Formula; Case; Functional; Remark; q_max (stable charge states) [e]
monoclinic HfO2; scandium-for-hafnium substitution (Sc_Hf); DD-RSH-CAM; "a further charge may be stable; this method missed its lab check"; 2